Calculated properties

HSE06 on r²SCAN geometries run on a-In–Ga–Zn–O with cation ratio In:Ga:Zn = 2:1:3, Zn atom (neighbours O at 1.89, 1.96 and 1.98 Å; nearest metal In at 2.77 Å; 1.91 Å from the defect) with the most spin in its sphere at an O vacancy (charge +1; the missing O was bonded to 3 In and 1 Zn; nearest metals Zn at 1.9 Å, In at 2.1 Å, In at 2.6 Å, In at 2.6 Å and In at 3.2 Å) (remark: not checked against measurements; a learned potential made the glass; it may ionize in a larger cell; the isotropic part lacks core polarization; this form is never the stable one in HSE06) finished: ⁶⁷Zn isotropic hyperfine parameter A_iso = 292 MHz, smallest-magnitude principal value of the ⁶⁷Zn hyperfine tensor = 279 MHz, ⁶⁷Zn hyperfine coupling A_yy (intermediate-magnitude principal value) = 283 MHz, ⁶⁷Zn hyperfine coupling A_zz (largest-magnitude principal value) = 315 MHz
HSE06 on r²SCAN geometries run on amorphous In-Ga-Zn oxide (In:Ga:Zn = 2:1:2), Zn atom (neighbours O at 1.91, 1.93 and 1.95 Å; nearest metal Zn at 2.88 Å; 2.29 Å from the defect) at an O vacancy (charge +1; the missing O was bonded to 2 In and 1 Zn; nearest metals In at 2.0 Å, In at 2.1 Å, Zn at 2.3 Å, Zn at 2.9 Å and Ga at 3.6 Å) (remark: not checked against measurements; a learned potential made the glass; it may ionize in a larger cell; the isotropic part lacks core polarization; this form is never the stable one in HSE06) finished: ⁶⁷Zn isotropic hyperfine parameter A_iso = 39.0 MHz, smallest-magnitude principal value of the ⁶⁷Zn hyperfine tensor = 36.0 MHz, ⁶⁷Zn hyperfine coupling A_yy (intermediate-magnitude principal value) = 36.1 MHz, ⁶⁷Zn hyperfine coupling A_zz (largest-magnitude principal value) = 44.9 MHz
HSE06 on r²SCAN geometries run on amorphous gallium zinc oxide with an atomic Ga:Zn ratio of 1:5, Zn atom (neighbours O at 1.89, 1.90 and 2.00 Å; nearest metal Zn at 2.65 Å; 1.94 Å from the defect) at an O vacancy (charge +1; the missing O was bonded to 4 Zn; nearest metals Zn at 1.8 Å, Zn at 1.9 Å, Zn at 2.0 Å, Zn at 2.4 Å and Zn at 3.1 Å) (remark: not checked against measurements; a learned potential made the glass; the isotropic part lacks core polarization; this form is never the stable one in HSE06) finished: ⁶⁷Zn isotropic hyperfine parameter A_iso = 203 MHz, smallest-magnitude principal value of the ⁶⁷Zn hyperfine tensor = 189 MHz, ⁶⁷Zn hyperfine coupling A_yy (intermediate-magnitude principal value) = 193 MHz, ⁶⁷Zn hyperfine coupling A_zz (largest-magnitude principal value) = 226 MHz
LAK on r²SCAN geometries run on amorphous indium zinc oxide with an atomic In:Zn ratio of 1:5, Zn atom (neighbours O at 1.95, 2.01, 2.03 and 2.15 Å; nearest metal Zn at 2.79 Å; 3.93 Å from the defect) at interstitial H (charge 0; as H on metal; nearest metals Zn at 1.7 Å, Zn at 1.7 Å, Zn at 2.4 Å, Zn at 2.7 Å and Zn at 2.8 Å) (remark: a learned potential made the glass; the isotropic part lacks core polarization; this form is never the stable one in HSE06) finished: ⁶⁷Zn isotropic hyperfine parameter A_iso = -7.9 MHz, smallest-magnitude principal value of the ⁶⁷Zn hyperfine tensor = -6.1 MHz, ⁶⁷Zn hyperfine coupling A_yy (intermediate-magnitude principal value) = -8.0 MHz, ⁶⁷Zn hyperfine coupling A_zz (largest-magnitude principal value) = -9.6 MHz
HSE06 on r²SCAN geometries run on amorphous InGaZnO4 of low density (5.24 g/cm³), Zn atom (neighbours O at 1.97, 1.98, 2.04 and 2.11 Å; H at 1.69 Å; nearest metal Zn at 2.93 Å; 1.69 Å from the defect) at interstitial H (charge 0; as H on metal; nearest metals Zn at 1.7 Å, In at 2.2 Å, Zn at 2.5 Å, Ga at 2.8 Å and In at 3.1 Å) (remark: a learned potential made the glass; the structure isn't a minimum in HSE06; the isotropic part lacks core polarization; this form is never the stable one in HSE06) finished: ⁶⁷Zn isotropic hyperfine parameter A_iso = -59.0 MHz, smallest-magnitude principal value of the ⁶⁷Zn hyperfine tensor = -38.5 MHz, ⁶⁷Zn hyperfine coupling A_yy (intermediate-magnitude principal value) = -62.1 MHz, ⁶⁷Zn hyperfine coupling A_zz (largest-magnitude principal value) = -76.4 MHz
HSE06 on r²SCAN geometries run on a-In–Ga–Zn–O with cation ratio In:Ga:Zn = 1:3:6, Zn atom (neighbours O at 1.94, 1.94, 2.02 and 2.27 Å; nearest metal Ga at 3.01 Å; 4.87 Å from the defect) at an O vacancy (charge +1; the missing O was bonded to 1 Ga and 2 Zn; nearest metals Zn at 1.6 Å, Ga at 1.8 Å, Zn at 2.4 Å, Zn at 2.6 Å and Ga at 2.8 Å) (remark: not checked against measurements; a learned potential made the glass; the isotropic part lacks core polarization; this form is never the stable one in HSE06) finished: ⁶⁷Zn isotropic hyperfine parameter A_iso = 7.5 MHz, smallest-magnitude principal value of the ⁶⁷Zn hyperfine tensor = 6.6 MHz, ⁶⁷Zn hyperfine coupling A_yy (intermediate-magnitude principal value) = 7.3 MHz, ⁶⁷Zn hyperfine coupling A_zz (largest-magnitude principal value) = 8.7 MHz
r2SCAN run on a-In–Ga–Zn–O with cation ratio In:Ga:Zn = 1:1:2, Zn atom (neighbours O at 1.91, 1.93 and 1.98 Å; H at 1.80 Å; nearest metal Zn at 2.67 Å; 1.8 Å from the defect) at interstitial H (charge 0; as H on metal; nearest metals Zn at 1.8 Å, Zn at 1.8 Å, Ga at 2.5 Å, Zn at 2.9 Å and Zn at 3.0 Å) (remark: a learned potential made the glass; the structure isn't a minimum in HSE06; the isotropic part lacks core polarization; this form is never the stable one in HSE06) finished: ⁶⁷Zn isotropic hyperfine parameter A_iso = -41.9 MHz, smallest-magnitude principal value of the ⁶⁷Zn hyperfine tensor = -26.8 MHz, ⁶⁷Zn hyperfine coupling A_yy (intermediate-magnitude principal value) = -42.9 MHz, ⁶⁷Zn hyperfine coupling A_zz (largest-magnitude principal value) = -55.9 MHz
HSE06 on r²SCAN geometries run on amorphous gallium zinc oxide with an atomic Ga:Zn ratio of 1:2, Zn atom (neighbours O at 1.95, 1.96, 2.02 and 2.10 Å; H at 1.86 Å; nearest metal Zn at 2.88 Å; 1.86 Å from the defect) at interstitial H (charge 0; as H on metal; nearest metals Zn at 1.9 Å, Zn at 1.9 Å, Zn at 2.8 Å, Ga at 2.9 Å and Ga at 3.4 Å) (remark: a learned potential made the glass; the structure isn't a minimum in HSE06; the isotropic part lacks core polarization; this form is never the stable one in HSE06) finished: ⁶⁷Zn isotropic hyperfine parameter A_iso = -36.1 MHz, smallest-magnitude principal value of the ⁶⁷Zn hyperfine tensor = -22.7 MHz, ⁶⁷Zn hyperfine coupling A_yy (intermediate-magnitude principal value) = -39.4 MHz, ⁶⁷Zn hyperfine coupling A_zz (largest-magnitude principal value) = -46.3 MHz
r2SCAN run on a-In–Ga–Zn–O with cation ratio In:Ga:Zn = 5:1:6, Zn atom (neighbours O at 1.98, 2.00, 2.02 and 2.07 Å; nearest metal Zn at 2.71 Å; 1.96 Å from the defect) at an O vacancy (charge +1; the missing O was bonded to 1 In, 1 Ga and 2 Zn; nearest metals Ga at 1.9 Å, In at 2.0 Å, Zn at 2.0 Å, Zn at 2.8 Å and Zn at 2.9 Å) (remark: not checked against measurements; a learned potential made the glass; it may ionize in a larger cell; the isotropic part lacks core polarization; this form is never the stable one in HSE06) finished: ⁶⁷Zn isotropic hyperfine parameter A_iso = 31.2 MHz, smallest-magnitude principal value of the ⁶⁷Zn hyperfine tensor = 27.4 MHz, ⁶⁷Zn hyperfine coupling A_yy (intermediate-magnitude principal value) = 28.8 MHz, ⁶⁷Zn hyperfine coupling A_zz (largest-magnitude principal value) = 37.3 MHz
LAK on r²SCAN geometries run on amorphous gallium zinc oxide with an atomic Ga:Zn ratio of 1:1, Zn atom (neighbours O at 1.84, 1.91 and 2.05 Å; nearest metal Zn at 2.87 Å; 2.02 Å from the defect) at an O vacancy (charge +1; the missing O was bonded to 2 Ga and 2 Zn; nearest metals Ga at 1.7 Å, Zn at 2.0 Å, Ga at 2.5 Å, Zn at 2.7 Å and Zn at 2.9 Å) (remark: not checked against measurements; a learned potential made the glass; the isotropic part lacks core polarization; this form is never the stable one in HSE06) finished: ⁶⁷Zn isotropic hyperfine parameter A_iso = 49.7 MHz, smallest-magnitude principal value of the ⁶⁷Zn hyperfine tensor = 41.4 MHz, ⁶⁷Zn hyperfine coupling A_yy (intermediate-magnitude principal value) = 43.7 MHz, ⁶⁷Zn hyperfine coupling A_zz (largest-magnitude principal value) = 63.9 MHz
HSE06 on r²SCAN geometries run on amorphous gallium zinc oxide with an atomic Ga:Zn ratio of 2:1, Zn atom (neighbours O at 1.90, 1.95 and 2.04 Å; H at 1.79 Å; nearest metal Zn at 2.80 Å; 1.79 Å from the defect) at interstitial H (charge 0; as H on metal; nearest metals Zn at 1.7 Å, Zn at 1.8 Å, Zn at 2.1 Å, Ga at 3.3 Å and Ga at 3.5 Å) (remark: a learned potential made the glass; the isotropic part lacks core polarization; this form is never the stable one in HSE06) finished: ⁶⁷Zn isotropic hyperfine parameter A_iso = -27.9 MHz, smallest-magnitude principal value of the ⁶⁷Zn hyperfine tensor = -17.3 MHz, ⁶⁷Zn hyperfine coupling A_yy (intermediate-magnitude principal value) = -32.3 MHz, ⁶⁷Zn hyperfine coupling A_zz (largest-magnitude principal value) = -34.1 MHz
r2SCAN run on amorphous indium zinc oxide with an atomic In:Zn ratio of 1:3, Zn atom (neighbours O at 1.89, 1.96 and 2.01 Å; nearest metal In at 2.86 Å; 2.28 Å from the defect) at an O vacancy (charge +1; the missing O was bonded to 4 Zn; nearest metals Zn at 1.9 Å, Zn at 2.1 Å, Zn at 2.3 Å, Zn at 2.4 Å and Zn at 3.4 Å) (remark: not checked against measurements; a learned potential made the glass; the structure isn't a minimum in HSE06; it may ionize in a larger cell; the isotropic part lacks core polarization; this form is never the stable one in HSE06) finished: ⁶⁷Zn isotropic hyperfine parameter A_iso = 28.9 MHz, smallest-magnitude principal value of the ⁶⁷Zn hyperfine tensor = 25.0 MHz, ⁶⁷Zn hyperfine coupling A_yy (intermediate-magnitude principal value) = 27.5 MHz, ⁶⁷Zn hyperfine coupling A_zz (largest-magnitude principal value) = 34.2 MHz
LAK on r²SCAN geometries run on a-In–Ga–Zn–O with cation ratio In:Ga:Zn = 1:3:2, Zn atom (neighbours O at 1.88, 1.91 and 2.20 Å; nearest metal Ga at 2.74 Å; 4.56 Å from the defect) at an O vacancy holding one H (charge 0; as H on metal; the missing O was bonded to 3 Ga; nearest metals Ga at 1.9 Å, Ga at 1.9 Å, Ga at 2.5 Å, Ga at 3.3 Å and Ga at 3.3 Å) (remark: not checked against measurements; a learned potential made the glass; the isotropic part lacks core polarization; this form is never the stable one in HSE06) finished: ⁶⁷Zn isotropic hyperfine parameter A_iso = 162 MHz, smallest-magnitude principal value of the ⁶⁷Zn hyperfine tensor = 150 MHz, ⁶⁷Zn hyperfine coupling A_yy (intermediate-magnitude principal value) = 156 MHz, ⁶⁷Zn hyperfine coupling A_zz (largest-magnitude principal value) = 180 MHz
r2SCAN run on amorphous indium zinc oxide with an atomic In:Zn ratio of 1:2, Zn atom (neighbours O at 1.91, 1.95, 1.99 and 2.02 Å; nearest metal Zn at 2.91 Å; 2.35 Å from the defect) at interstitial H (charge 0; as H on metal; nearest metals Zn at 1.7 Å, In at 2.2 Å, Zn at 2.3 Å, Zn at 2.7 Å and In at 3.2 Å) (remark: a learned potential made the glass; the structure isn't a minimum in HSE06; the isotropic part lacks core polarization; this form is never the stable one in HSE06) finished: ⁶⁷Zn isotropic hyperfine parameter A_iso = -8.9 MHz, smallest-magnitude principal value of the ⁶⁷Zn hyperfine tensor = -6.4 MHz, ⁶⁷Zn hyperfine coupling A_yy (intermediate-magnitude principal value) = -8.6 MHz, ⁶⁷Zn hyperfine coupling A_zz (largest-magnitude principal value) = -11.6 MHz